DFT results

Pt-Hg-Zn compound Pt$_3$Hg$_2$Zn [P4/mmm]; r²SCAN; density 17.71 g/cm³; energy above competing phases 76 meV/atom; cohesive energy 3.44 eV/atom; states at Fermi level 0.244 per eV per atom
CsSbCO$_3$F$_2$ [P-1]; r²SCAN; density 3.84 g/cm³; energy above competing phases -4 meV/atom; cohesive energy 4.65 eV/atom
WNbBe$_{18}$O$_{22}$F$_3$ [P1]; r²SCAN; density 3.86 g/cm³; energy above competing phases 36 meV/atom; cohesive energy 6.22 eV/atom; states at Fermi level 0.02 per eV per atom
iridium gallium germanide (Ir$_4$GaGe$_3$) [Pm]; r²SCAN; density 13.96 g/cm³; energy above competing phases 37 meV/atom; cohesive energy 5.70 eV/atom; states at Fermi level 0.48 per eV per atom
LaBrCl [I4mm]; r²SCAN+rVV10; density 5.22 g/cm³; energy above competing phases 41 meV/atom; cohesive energy 4.62 eV/atom; states at Fermi level 0.31 per eV per atom
Ta2BS2 [R-3m]; r²SCAN+rVV10; density 8.88 g/cm³; cohesive energy 6.90 eV/atom; states at Fermi level 0.265 per eV per atom
KLuCdPo3 [Cmcm]; r²SCAN+rVV10; density 7.55 g/cm³; energy above competing phases 0 meV/atom; cohesive energy 3.32 eV/atom
I [Immm], no spin; r²SCAN+D4; density 5.04 g/cm³; states at Fermi level 0.495 per eV per atom [lab value: I (orthorhombic, Cmce): density 4.95 g/cm³ (293 K, X-ray diffraction)]
WCsO$_2$F$_3$ [Ima2]; r²SCAN; density 5.29 g/cm³; cohesive energy 5.24 eV/atom
lead aluminum iodide (PbAlI$_5$) [I-4]; r²SCAN+rVV10; density 4.98 g/cm³; energy above competing phases 36 meV/atom; cohesive energy 2.72 eV/atom
lithium titanium oxide (Li$_2$TiO$_3$) [Cmc2$_1$]; r²SCAN; density 2.76 g/cm³; energy above competing phases 70 meV/atom; cohesive energy 5.53 eV/atom [lab value: Li2TiO3 (C2/c): density 3.42 g/cm³]
Rh-In-Pb compound Rh$_3$InPb$_2$ [P6$_3$/mmc]; r²SCAN+rVV10; density 11.48 g/cm³; energy above competing phases 35 meV/atom; cohesive energy 4.62 eV/atom; states at Fermi level 0.50 per eV per atom
strontium niobium oxide (SrNb$_2$O$_6$) [P2$_1$]; r²SCAN; density 4.93 g/cm³; cohesive energy 6.61 eV/atom [lab value: SrNb2O6 (monoclinic, P21/c): density 5.11 g/cm³ (298 K)]
cesium rubidium silver iodide (Cs$_3$RbAgI$_3$) [R-3m], no spin; r²SCAN+rVV10; density 4.52 g/cm³; cohesive energy 2.61 eV/atom
Bi3SBr3 [P21/m]; r²SCAN+rVV10; density 6.28 g/cm³; cohesive energy 2.71 eV/atom
Li-Ni-Sn compound Li$_2$NiSn$_2$ [I4/mmm]; r²SCAN; density 6.12 g/cm³; energy above competing phases 152 meV/atom; cohesive energy 3.05 eV/atom; states at Fermi level 0.31 per eV per atom
K2Na(SCN)3 [R3c]; r²SCAN; density 1.69 g/cm³; energy above competing phases 76 meV/atom; cohesive energy 4.54 eV/atom
BaBNF2 [P321]; r²SCAN; density 4.20 g/cm³; cohesive energy 5.98 eV/atom
Li2LaIn [P63/mmc]; r²SCAN; density 4.71 g/cm³; energy above competing phases 114 meV/atom; cohesive energy 2.66 eV/atom; states at Fermi level 0.48 per eV per atom
Ti2NbC3 [P63/mmc]; r²SCAN; density 5.92 g/cm³; energy above competing phases 52 meV/atom; cohesive energy 7.29 eV/atom; states at Fermi level 0.39 per eV per atom
cesium niobium sulfide (CsNb$_3$S$_6$) [P1]; r²SCAN; density 3.77 g/cm³; energy above competing phases 42 meV/atom; cohesive energy 5.15 eV/atom; states at Fermi level 0.33 per eV per atom
Rb2AgPdCl5 [P4/mmm]; LDA; density 4.03 g/cm³
lithium niobium nitride (LiNb$_2$N$_3$) [Immm]; r²SCAN; density 6.47 g/cm³; energy above competing phases 26 meV/atom; cohesive energy 6.05 eV/atom; states at Fermi level 0.27 per eV per atom
TaSi2 [I4/mmm]; r²SCAN; density 9.05 g/cm³; energy above competing phases 82 meV/atom; cohesive energy 6.14 eV/atom; states at Fermi level 0.26 per eV per atom [lab value: TaSi2 (hexagonal, P6222): density 9.14 g/cm³ (theoretical density)]